Calculated properties

| Compound | Space group | Case | Functional | Remark | Result |
|---|---|---|---|---|---|
| acetic acid adsorbed on α-quartz SiO2(0001) with 9.7 F per nm² | - | coverage 0.70 per nm², intact | r2SCAN+rVV10 | not checked against measurements | adsorption energy, defined as E(adsorbate/surface) − E(surface) − E(free adsorbate) -0.46 eV |
| one Mg adatom on adsorbate-free wurtzite ZnO(101̄0) | - | - | transition-state theory on PBEsol with r2SCAN+rVV10's prefactor | the same calculation in r2SCAN+rVV10 missed its lab check on barriers; the adatom is metastable, as it's lower once it enters or rearranges the surface | single-path hopping rate in the most favorable direction at 25 °C 6.5e+07 s⁻¹; single-path hopping rate in the most favorable direction at 100 °C 6.4e+08 s⁻¹; single-path hopping rate in the most favorable direction at 250 °C 8.7e+09 s⁻¹; single-path hopping rate in the most favorable direction at 400 °C 3.7e+10 s⁻¹ |
| the aqueous reaction H3PO4 + Cd(OH)(SH)(H2O)2 → P(O)(OH)2(OCd(OH)(H2O)2) + H2S | - | undissociated molecules at 1 mol/L in pure water, no explicit solvent | DLPNO-CCSD(T)/CBS//B3LYP-D4 plus ωB97M-V/SMD solvation | checked against only a few measurements | Gibbs free energy of reaction at 25 °C -6.9 kJ/mol |
| reaction ScCp2Cl* → Sc(cyclo[CCHCHCHCH])CpCl* + H* on Al/Sc-terminated Al3Sc(111) precovered with 2.5 (Cp) per nm² | - | 2.03 nm² surface supercell | RPBE//rev-vdW-DF2 | the surface itself rearranges | transition-state energy relative to that on the clean surface, both referenced to the gas phase 1.24 eV |
| β2(2×4) InAs (001) slab with an otherwise bare surface | - | reaction AsH3(g) + Cl* → AsH2* + HCl(g) (exchange with a surface group; the molecule's H atom bonds to the surface group's Cl atom, and the rest of the molecule stays on the surface) at a surface In atom at the trench's edge, neighbouring As site occupied by H, cell area 2.96 nm² | r2SCAN+rVV10 | - | d(H–Cl) at the TS (bond formed) 1.66 Å; transition-state interatomic distance of the As–H bond broken in the reaction 1.82 Å; transition-state interatomic distance of the In–Cl bond broken in the reaction 3.61 Å; lower bound on the size of the imaginary frequency along the reaction coordinate at the TS 641 1/cm |
| WC | P-6m2 | WC-type structure, in biaxial tension in (0001), equal strains in the plane, free along its normal | r2SCAN | - | stiffness of the softest long-wavelength acoustic mode at 10% biaxial strain 133.6 GPa; stiffness of the softest long-wavelength acoustic mode at 14% biaxial strain 73.2 GPa |
| W-site Ag in amorphous W₅₀Si₂₀N₃₀ | - | average over sites | RPBE on r2SCAN geometries | not checked against measurements; a learned potential made the glass; the glass settled further at some sites | E_sub (vs. bulk Ag and bulk W) 1.96 eV |
| TaLiO₃ | #161 | decohesion at a (011̄2) layer of interstitial hydrogen atoms, LiNbO₃ structure type, H coverage 7.12 nm⁻² (2 per primitive cell of the plane), neutral supercell, cut at a 1.03 Å interplanar gap, Li and O terminations | PBEsol on rescaled r2SCAN geometries | not checked against measurements | peak cohesive stress in unrelaxed cleavage, approximated by the stress at r2SCAN's peak-stress opening 16.5 GPa; relative change in maximum cleavage stress with respect to the pristine crystal, estimated at the separation where the r²SCAN traction peaks -29.2 % |